- the reaction cyclo[C(CHCH3)CHCHCHCH]* → cyclo[C(CHCH2)CHCHCHCH]* + H* on Mo(110): r2SCAN+rVV10//rev-vdW-DF2 (remark: the same calculation in rev-vdW-DF2 missed its lab check) E_a from the adsorbed reactant 0.30 eV, transition-state energy referenced to the vapor-phase reactant -3.82 eV
- amorphous HfO2 film surface with an areal OH density of 6.7/nm², reaction O-H* + HfCp2Me2 → O-Hf(C5H5)2Me* + CH4 (HfCp2Me2 = bis(cyclopentadienyl)dimethylhafnium) at a full inhibitor layer of (dimethylamino)trimethylsilane (bound by SiMe3(NMe2) + H* → SiC3H9* + C2H7N; 2.5 per nm²), 1.19 nm² cell, gas at 10 Pa: transition-state theory on optB88-vdW//r2SCAN+rVV10 (remark: not checked against measurements; one patch of a glass that a learned potential made; with estimated vibrations) base-10 logarithm of the per-site net rate in s⁻¹ at 150 °C, assuming no competing reactions -16.2, base-10 logarithm of the per-site net rate in s⁻¹ at 250 °C, assuming no competing reactions -13.6, base-10 logarithm of the per-site net rate in s⁻¹ at 350 °C, assuming no competing reactions -11.8
- amorphous InGaZnO_x (In/Ga/Zn molar ratio 4/1/1), O atom (neighbours Ga at 1.90 Å (which has 5 O), In at 2.01 Å (5 O), In at 2.07 Å (6 O)), defect-free, quenched sample 3: r2SCAN ΔSCF (remark: not checked against measurements; a learned potential made the glass) O 1s BE shift vs. mean O BE of the defect-free film 0.20 eV
- hydroxylated α-Al2O3(0001) (15.3 bridging OH/nm²), Cl atom (in Cl3Si; bonded to Si; accepting an H bond from O; one of 3 alike) of the adsorbed product of the step O-H* + SiCl4 → O-SiCl3* + HCl, coverage 0.73 per nm²: r2SCAN ΔSCF on r2SCAN+rVV10 geometries (remark: not checked against measurements; the product may have lower forms) Cl 2p3/2 binding energy shift relative to Cl bonded to Si in gas-phase SiCl4 -2.08 eV, initial-state part of BE(Cl 2p3/2) − BE(2p3/2 of Si-bonded Cl in SiCl4 gas) -1.18 eV, final-state effect on the Cl 2p3/2 core-electron binding energy shift from Cl bonded to Si in gaseous SiCl4 -0.90 eV
- amorphous InGaZnO_x (In/Ga/Zn molar ratio 1/2/1), Ga atom (bonded to 4 O at 1.82 to 1.87 Å) (the higher in coupling of 2 such), defect-free, quenched sample 4: HSE06 on r2SCAN geometries (remark: such values missed their lab check; a learned potential made the glass) ⁷¹Ga quadrupole coupling constant (C_Q) 12.1 MHz
- neutral K atom interacting with a neutral Rh atom in vacuum, lowest electronic state found, relative to the separate atoms: scalar-relativistic CCSD(T) (remark: not checked against measurements; less sure, as one determinant describes the pair poorly) energy relative to the separated atoms at R = 0.3 Å 6007.9 eV, energy relative to the separated atoms at R = 2.2 Å -0.261 eV
- a-Si3N4 with an areal density of 4.3 per nm² for NH2 and 4.3 per nm² for NH, reaction Mo(CO)6 → Mo(CO)5* + CO at a full inhibitor layer of butylamine (bound by BuNH2 → C4H11N*; 1.7 per nm²), 1.16 nm² cell, gas at 10 Pa: transition-state theory on HSE06-D3(BJ)//r2SCAN+rVV10 (remark: not checked against measurements; its edge-sharing tetrahedra may be unusually reactive; one patch of a glass that a learned potential made; the reference layer relaxed to a lower form; the slab has a lower form; with estimated vibrations) Arrhenius activation energy of the surface reaction starting from the adsorbed state at 250 °C 1.07 eV, log10 of the forward rate constant from the adsorbed state (s⁻¹) at 250 °C 2.2, lg(k_rev/s⁻¹), T = 250 °C 4.2, E_a,des of the gaseous product at 250 °C (Arrhenius) 0.16 eV, log10 of the desorption rate constant of the gaseous product in s⁻¹ at 250 °C 12.9, base-10 logarithm of the reactive sticking coefficient, 250 °C -9.2
- the aqueous cleavage of the Si-Si bond of Si(SiH3)(OH)2-SiH3 (a cluster model of silicon) by OH⁻, 3 further explicit waters, etchant at 1 mol/L, associative path: LC-ωPBE-D3(BJ)/SMD//B3LYP-D4 (remark: this method missed its lab check) Δ‡G at 25 °C (greatest increase from the reactants or any preceding local minimum) 45.9 kJ mol⁻¹, decadic logarithm of the Eyring–Polanyi rate per bond in s⁻¹ at 25 °C with etchant at 1 mol dm⁻³ 4.8
- reaction Al(CH3)* + H* → Al* + CH4* on Al-terminated θ-CuAl2(001): harmonic transition-state theory on rev-vdW-DF2 (remark: this method missed its lab check on barriers) log10(k_rev/s⁻¹) at 300 °C, per site at unit coverages -4.5
- ordered inverse spinel zinc orthostannate (P4122), substitutional C on the Zn site (C_Zn), on the 4a site with 6 O neighbours at a mean 2.13 Å, with the pure elements as reservoirs: rev-vdW-DF2 with HSE06 band edges (remark: a lower state may be missing; not checked against measurements) formation energy (E_F = E_g/2) 1.75 eV, lowest-formation-energy charge state at midgap 2 e
- neutral Se atom interacting with a neutral Ba atom in vacuum, lowest electronic state found, classical scattering by the repulsive part of the potential, by centre-of-mass energy: scalar-relativistic PBE0 (remark: not checked against measurements) momentum-transfer cross section at 100 eV 5.46 Å², momentum-transfer cross section at 300 eV 3.34 Å², momentum-transfer cross section at 1000 eV 1.80 Å², momentum-transfer cross section at 3000 eV 0.941 Å²
- SiCl2F2 adsorbed on Si-terminated C54-TiSi2(111): detailed balance with unit sticking on optB88-vdW//rev-vdW-DF2 (remark: the same calculation in rev-vdW-DF2 missed its lab check on binding energies) base-10 logarithm of the desorption rate constant in s⁻¹ at 200 °C 12.3, base-10 logarithm of the desorption rate constant in s⁻¹ at 300 °C 12.8, base-10 logarithm of the desorption rate constant in s⁻¹ at 400 °C 13.2
- abstraction HfCl4(g) + SiH3(g) → HfCl3(g) + SiH3Cl(g): transition-state theory with Eckart tunneling on r2SCAN-D4//ωB97X-D3(BJ) (remark: not checked against measurements; strong spin-orbit coupling is left out) log10 of the high-pressure-limit rate constant (cm³ molecule⁻¹ s⁻¹) at 100 °C -19.0, log10 of the high-pressure-limit rate constant (cm³ molecule⁻¹ s⁻¹) at 200 °C -17.7, log10 of the high-pressure-limit rate constant (cm³ molecule⁻¹ s⁻¹) at 300 °C -16.9, log10 of the high-pressure-limit rate constant (cm³ molecule⁻¹ s⁻¹) at 400 °C -16.3
- tetragonal HfO2 (P42/nmc) with Ce on 6.25% of cation sites in a layer-by-layer filling of adjacent cation planes normal to the polar phase's c axis, stress-free, Hf30Ce2O64 cell: LDA (remark: the same calculation in r2SCAN+rVV10 missed its lab check; functionals disagree widely) direction-averaged clamped-strain static permittivity 52.5, lowest principal static κ at fixed strain 19.7, intermediate principal value of the clamped static dielectric tensor 65.0, largest principal static dielectric constant at fixed strain 72.9
- amorphous Al2O3 between Mo(110) electrodes with 6.2 more O per nm², O atom (bonded to 4 Al at 1.82 to 2.14 Å; 4.4 Å into the amorphous Al2O3 from the electrode's outer plane) in a stack: PBEsol ΔSCF on r2SCAN geometries (remark: atoms' shifts narrowly missed their lab check; one small model of the interface; the stack has a lower, rebuilt form; the oxide's binding energies are probably too high) XPS binding energy of O 1s with respect to the Fermi level, calibrated to a single experimental line 533.11 eV
- Ti(C2O4)(OH)(H2O)3⁺ (aq), distorted octahedral, singlet, ligand bound by 2 carboxyl O; ligand, in any protonation state: oxalate: ωB97M-V/SMD//B3LYP-D4 with no outer waters highest occupied MO energy -10.559 eV, lowest unoccupied MO energy (orbital may be spatially diffuse) -0.950 eV, implicit solvation energy -477.8 kJ mol⁻¹, dipole moment (origin at the center of mass) 24.72 D
- GaAs:Si (F-43m, N_Si = 8.1×10²⁰ cm⁻³, 3.7% of Ga sites), periodic array of neutral dopants, at the undoped r2SCAN lattice, no spin-orbit coupling: HSE06 on r2SCAN geometries (remark: not checked against measurements; the sampled k-points may miss some valleys) Fermi level position above the CBM 0.807 eV
- a-HfF4, reaction HfH* + F* + H2(g) → HfH2* + HF(g) at a top Hf atom (originally bonded to 6 F), 1.39 nm² cell: HSE06-D3(BJ)//r2SCAN+rVV10 (remark: not checked against measurements; one site of one small amorphous model) reaction energy of the ligand's uptake 1.56 eV
- gaseous ReI5: PBE0-D3(BJ) electric dipole moment 0.01 D, highest occupied molecular orbital eigenvalue, ε_HOMO -7.02 eV, calculated ε_LUMO − ε_HOMO 2.49 eV, zero-point correction 8.6 kJ mol⁻¹, absolute entropy at 298 K (standard state) 483 J/(mol K), harmonic wavenumber of the strongest infrared band 191 1/cm
- aqueous cleavage of the Ge-O bond of GeH3-OH by H2O2 (keeping its O-O bond), 3 further explicit waters, etchant at 1 mol/L, associative path: LC-ωPBE-D3(BJ)/SMD//B3LYP-D4 (remark: this method missed its lab check) Δ‡G at 25 °C (greatest increase from the reactants or any preceding local minimum) 90.0 kJ mol⁻¹, decadic logarithm of the Eyring–Polanyi rate per bond in s⁻¹ at 25 °C with etchant at 1 mol dm⁻³ -3.0
- beta-gallium(III) oxide (C2/m), substitutional K on the Ga site (K_Ga), on the 4i site with 6 O neighbours at a mean 2.00 Å: DD-RSH-CAM (remark: a lower state may be missing; the host's gap may be too wide) trap level E_t − E_v (-/2-) 2.89 eV, trap depth E_c − E_t (-/2-) 2.85 eV
- surface-bound MoO2 on silicon-terminated Mo3Si(110): detailed balance with unit sticking on rev-vdW-DF2 (remark: this method missed its lab check on binding energies) base-10 logarithm of the desorption rate constant in s⁻¹ at 200 °C -42.6, base-10 logarithm of the desorption rate constant in s⁻¹ at 300 °C -32.0, base-10 logarithm of the desorption rate constant in s⁻¹ at 400 °C -24.5
- third transition state in the aqueous cleavage of the Si-O bond of SiF3-OSi(OH)3 (a cluster model of SiO2) by water (helped by H3PO4), 3 further explicit waters, etchant at 1 mol/L, associative path; at this point: 2 H transfers: B3LYP-D4/C-PCM internuclear distance of the scissile Si–O bond to the leaving group 1.826 Å, imaginary frequency magnitude 521 1/cm
- C (Fd-3m), S on C's site, charge +2, no free-carrier scattering, 1e20 defects/cm³: r2SCAN + T-matrix and Boltzmann transport (remark: this method missed its lab check on dopants that give free carriers) average phonon-defect relaxation rate 1/τ at 4 THz, force-constant change only 0.025 ns⁻¹, average phonon-defect relaxation rate 1/τ at 6 THz, force-constant change only 0.14 ns⁻¹, average phonon-defect relaxation rate 1/τ at 8 THz, force-constant change only 0.48 ns⁻¹, average phonon-defect relaxation rate 1/τ at 12 THz, force-constant change only 2.8 ns⁻¹, average phonon-defect relaxation rate 1/τ at 16 THz, force-constant change only 16 ns⁻¹, average phonon-defect relaxation rate 1/τ at 24 THz, force-constant change only 37 ns⁻¹
- Ru-substituted hexagonal MoSi2(10-11) (one Mo site, 1.7 Å below the Si-terminated surface): rev-vdW-DF2 (remark: this method missed its lab check on pure metals) formation energy of substitutional Ru on the Mo site (referenced to the elemental solids) -0.06 eV, segregation energy E_seg with respect to the same type of site at a depth of 4.6 Å (negative if this site is favoured) -0.26 eV
- C49 hafnium disilicide: r2SCAN (remark: not checked against measurements) ρλ along the a axis at constant λ 20.2 ×10⁻¹⁶ Ω m², ρ₀λ product along b (constant mean free path approximation) 40.4 ×10⁻¹⁶ Ω m², ρλ along the c axis at constant λ 16.5 ×10⁻¹⁶ Ω m², orientation-averaged ρ₀λ figure of merit in the constant-mean-free-path approximation 22.3 ×10⁻¹⁶ Ω m²
- reaction Al(dmap)(CH3)2* → Al(CH3)2* + dmap* on Al/Ni-terminated NiAl(110), dmap: 1-dimethylamino-2-propoxide: RPBE//rev-vdW-DF2 (remark: DFT didn't follow the whole path) transition-state energy referenced to the vapor-phase reactant 1.31 eV
- trivalent Si center back-bonded to two Si atoms and one O atom near the Si(001)/Al2O3 interface, 0.6 Å into the Si from interface 1, the upper (001) face of Si against Al2O3, total charge 0, reaction: Si-H + H′2 → Si-H′ + HH′: r2SCAN+rVV10 (remark: one path at one site in one model; the same calculation in HSE06 missed its lab check) E(initial) w.r.t. isolated passivated site (q = 0) + gas-phase H2 0.02 eV, TS energy vs. isolated neutral passivated site + H2(g) 2.10 eV, product-state energy referenced to the isolated neutral passivated defect and gaseous H2 0.02 eV
- a-InGaO (In:Ga = 2:1), O atom (bonded to 1 In and 2 Ga; 2.90 Å from the defect) at an O vacancy (charge 0; the missing O was bonded to 1 In and 2 Ga; nearest metals In at 1.7 Å, Ga at 1.8 Å, Ga at 2.5 Å, Ga at 3.3 Å and In at 3.4 Å): HSE06 on r2SCAN geometries (remark: such values missed their lab check; a learned potential made the glass; includes a lasting rearrangement of the glass) ¹⁷O quadrupole coupling C_Q (eQV_zz/h) 5.66 MHz
- amorphous In-Zn oxide (In:Zn = 1:1), O atom (bonded to 4 Zn; 3.96 Å from the defect) at interstitial H (charge -1; as a hydroxyl; nearest metals Zn at 2.4 Å, Zn at 2.6 Å, Zn at 2.7 Å, Zn at 2.7 Å and Zn at 2.9 Å): LAK on r2SCAN geometries (remark: such values missed their lab check; a learned potential made the glass; it may ionize in a larger cell; metals trap two of the electrons, and in HSE06 such forms are almost never as stable as charge +1; includes a lasting rearrangement of the glass) ¹⁷O quadrupole coupling C_Q (eQV_zz/h) 0.61 MHz
- wurtzite AlN with Mg on 12.5% of the cation sites and Zr on 12.5% of the cation sites, stress-free, one quasi-random Al36Mg6Zr6N48 cell, uniform polarization reversal through the layered hexagonal structure: r2SCAN+rVV10 (remark: not checked against measurements) activation barrier for ferroelectric switching 121.2 meV per formula unit, total energy change on polarization reversal with the dopant configuration frozen -6.3 meV per formula unit, spontaneous polarisation along c, taken as half the switched charge 117.6 μC cm⁻²
- fcc Ir(111)/Ir(111) interface with 6.9 × 10¹⁴ H atoms/cm² between the two sides, listed from the bottom up, close-packed rows parallel, the two leads aligned: r2SCAN (remark: this method missed its lab check; an idealized interface) W_sep (weakest cleavage plane) 4.11 J/m^2